calcium- and tungsten-codoped HfO2, space group Pbcn (No. 60), cation-site fractions 6.25% Ca and 6.25% W, no applied stress, one SQS realization with cell contents Hf28Ca2W2O64 by r²SCAN (remark: not checked against measurements) => energy relative to the polar Pca21 phase 4.3 meV per formula unit